First-principles data

According to r2SCAN, As_Ga at the Ga core of the perfect 60° dislocation in GaAs in F-43m (Burgers vector 1/2⟨110⟩, line along ⟨110⟩, glide plane (111), core structure: glide set, with a 5/7 ring and a single period, one defect per 16.0 Å of line) has a nearest-neighbour distance of As in the bulk, charge state +1 of 2.55 Å, a Löwdin charge of As in the bulk, charge state +1 of 0.22 e and a Hirshfeld moment on the As atom in the bulk crystal (q = +1) of 0.07 μB.
At the r2SCAN level, As dopant on the Si sublattice at the C-core Lomer dislocation (pure edge) in SiC in F-43m (Burgers vector 1/2⟨110⟩, line along ⟨110⟩, glide plane (001), core structure: 5/7 ring, one defect per 12.3 Å of line) (remark: the crystal between the cell's cores is strongly sheared) shows a nearest-neighbour distance of As in the bulk, charge state +1 of 1.93 Å and a Löwdin charge of As in the bulk, charge state +1 of 1.17 e.